Computed values

| Crystal | Space group | Case | observed | Functional | Remark | Result |
|---|---|---|---|---|---|---|
| Sr2NiO3 | Immm | - | - | PET-OMat-S (machine-learned potential) | without LO-TO splitting | maximum zone-center phonon frequency (no LO-TO splitting) 512 cm^-1 |
| ordered CaHg₀.₅Zn₀.₅Se₂ | R3m | - | - | GW (G0W0 from HSE06) | - | calculated lowest direct band-gap energy E_dir 1.767 eV |
| BaLu₃ | P4/mmm | - | - | PET-MAD-S 1.6 (machine-learned potential) | - | lowest zone-center optical phonon frequency (negative if imaginary) 45.70 cm^-1 |
| SbAsTe3 | Cm | - | - | HSE06+D3(BJ) | - | heat of formation -0.1 eV/atom |
| Be₂Cd₂Te₅Zn | R3m | - | - | PBEsol | - | atomic volume 28 Å3/atom |
| H3F2 | P1 | at 4.5 GPa | - | r2SCAN+D3(BJ) | without LO-TO splitting | maximum zone-center phonon frequency (no LO-TO splitting) 4465 cm^-1 |
| PbSc | Cmcm | - | - | HISS | - | calculated energy gap 0.0 eV |
| CaSc2AlO | P4/mmm | - | - | SevenNet-0 (machine-learned potential) | - | C44 44.31 GPa; Voigt-Reuss-Hill Poisson ratio ν_VRH 0.280; speed of sound (longitudinal, polycrystalline) 6.913 km/s; transverse sound velocity v_t of the polycrystalline aggregate 3.822 km/s; θ_D from elastic constants 478.3 K |
| Li₂Lu₃NaS₆ | C2/m | - | - | vdW-DF-C09 | doubtful | m_e* 0.43 m_e |
| zinc-blende GaN | F-43m | - | GaN (hexagonal, P63mc): bulk modulus = 188 GPa | AFQMC | - | bulk modulus K 193 GPa |
| ordered Hg₀.₂₅Cd₀.₇₅S₀.₇₅Se₀.₂₅ | R3m | - | - | HISS | - | calculated energy gap 1.6 eV |
| Ca₃Nb₂O₉Sr | P3̄m1 | - | - | r²SCAN | - | heat of formation -3.0 eV/atom |
| ordered In₀.₅Al₀.₅Sb | P3m1 | (0001) plane strained biaxially by -2.25%, remaining dimensions unchanged | - | HSE06 | - | calculated lowest direct band-gap energy E_dir 1.239 eV |
| AuRbTe | P6₃/mmc | - | - | PBEsol+D3(BJ) | - | heat of formation -0.6 eV/atom |
| Ba5Ta4O15 | P-3m1 | +1% biaxial strain in the (0001) plane | Ba5Ta4O15 (P-3m1): optical gap = 4.06 eV (undoped) | HSE06 | - | calculated energy gap 4.5 eV |
| LiCuInAlTe4 | I-4 | - | - | WC | doubtful: it includes the strain energy of another functional's geometry | heat of formation -0.4 eV/atom |
| γ-CuI | F-43m | at 2 GPa | - | PBEsol | doubtful | ΔV/V_0 -4.068 % |
| Pt₂Ta₅Ti | P4̄m2 | - | - | MACE-MPA-0 (machine-learned potential) | - | atomic volume 17 Å3/atom |
| CuPtTi | P6₃/mmc | - | - | r²SCAN | - | calculated energy gap 0.0 eV |
| ordered Mg₀.₇₅Zn₀.₂₅O | Pmmm | - | - | PET-MAD-S 1.6 (machine-learned potential) | - | atomic volume 9 Å3/atom |
| AgLaOSe | P4/nmm | - | - | vdW-DF-C09 | - | calculated lowest direct band-gap energy E_dir 1.347 eV |
| NaCuC2 | P4/mmm | - | - | PET-MAD-S 1.6 (machine-learned potential) | - | modulus of rigidity (Hill average) 21.14 GPa; Young's modulus (Voigt–Reuss–Hill average) 55.05 GPa; C11 46.43 GPa; C12 15.69 GPa; C13 1.93 GPa; C33 439.6 GPa |
| Al₃Pd₂Y | P6/mmm | - | - | LDA (VWN) | - | electronic DOS in a window of about ±0.2 eV centered on the Fermi energy 0.427 states/eV per atom |
| FeNi3B2 | Fmm2 | - | - | optB88-vdW | not the ground state; doubtful: it includes the strain energy of another functional's geometry | heat of formation -0.2 eV/atom |
| BeSe₄Zn₃ | P4̄m2 | - | - | r²SCAN | - | static dielectric constant κ 9 |
| ordered Cs₀.₂Rb₀.₈I | Immm | - | - | LDA | - | m_e* 0.31 m_e |
| As₂Ga₄NSb | I4̄2m | at 1 gigapascals | - | B1WC | - | calculated energy gap 1.3 eV |
| CGeSi | Imm2 | - | - | r2SCAN+D3(BJ) | - | atomic volume 14 Å3/atom |
| RhNi | P4/mmm | - | Ni0.5Rh0.5 (alloy, Fm-3m): resistivity = 40.9 μΩ cm | r²SCAN | - | room-temperature resistivity 7 micro-ohm cm |
| ScInGaN3 | P3m1 | - | - | MVS | - | m_e* 0.51 m_e |
| Y3PdAg2 | P4/mmm | at 1 GPa | - | r²SCAN | - | lowest zone-center optical phonon frequency (negative if imaginary) 58.84 cm^-1 |
| O₈P₂SrTi | C2/m | using the SrHfP₂O₈ cell parameters | - | r²SCAN | without LO-TO splitting | maximum zone-center phonon frequency (no LO-TO splitting) 1172 cm^-1 |